Computed values

| formula | space group | case | functional | remark | frequency of resonant phonon scattering [THz] |
|---|---|---|---|---|---|
| 3C-silicon carbide | - | Ni_i, neutral charge state | r2SCAN + T-matrix | not checked against measurements | 4.9 |
| corundum (aluminum oxide) | - | Pb_Al, q = +1 | PBEsol (partly with r2SCAN force constants) + T-matrix | not checked against measurements; the defect's scattering is probably a little low; a weak resonance can come from the cell's size | 3.1 |
| zinc blende indium phosphide | - | C_In, neutral, off-center C, 1 unpaired electron | r2SCAN + T-matrix | not checked against measurements; leaves out scattering by the defect's spin or reorientation | 3.1 |
| diamond cubic Si | Fd-3m | N on Si's site, charge -1, N relaxed off the site | r2SCAN + T-matrix | not checked against measurements | 2.9 |
| beta-silicon nitride | P6_3/m | Sb_Si, relaxed off-site Sb, interstitial–vacancy-like configuration, defect charge -1 | HSE06 (partly with r2SCAN force constants) + T-matrix | not checked against measurements; the defect's scattering is probably a little low; a weak resonance can come from the cell's size; this method makes the pure crystal's conductivity far too high | 3.3 |
| wurtzite aluminum nitride | P6_3mc | Co_Al, defect charge -1, spin magnetic moment 3 μB | HSE06 (partly with r2SCAN force constants) + T-matrix | not checked against measurements; the defect's scattering is probably a little low; a weak resonance can come from the cell's size; leaves out scattering by the defect's spin or reorientation | 5.0 |
| zinc blende gallium arsenide | F-43m | Al_Ga, neutral charge state | HSE06 (partly with r2SCAN force constants) + T-matrix | not checked against measurements | 3.6 |
| cubic boron nitride | - | Cl_N, defect charge +1, spin magnetic moment 1 μB | HSE06 (partly with r2SCAN force constants) + T-matrix | not checked against measurements; the defect's scattering is probably a little low; a weak resonance can come from the cell's size; leaves out scattering by the defect's spin or reorientation | 11 |
| cubic diamond (carbon) | - | Ni_C, defect charge -1, spin magnetic moment 3 μB | PBEsol (partly with r2SCAN force constants) + T-matrix | not checked against measurements; leaves out scattering by the defect's spin or reorientation; from a small supercell, whose images affect the defect strongly | 7.7 |
| c-boron phosphide | - | F_P, neutral, F relaxed off-center | r2SCAN + T-matrix | not checked against measurements | 4.3 |
| rhombohedral zinc indium gallium oxide ZnInGaO4 | R3m, rhombohedral | substitutional boron impurity at the zinc site, ordered model, charge +1 | PBEsol (partly with r2SCAN force constants) + T-matrix | not checked against measurements; the defect's scattering is probably a little low; a weak resonance can come from the cell's size; the real, disordered material conducts heat much less well | 2.2 |
| zinc-blende CdTe | F-43m | Zn on Cd's site, neutral | r2SCAN + T-matrix | not checked against measurements; a lower structure may have been missed; this charge state may not be the stable one | 1.6 |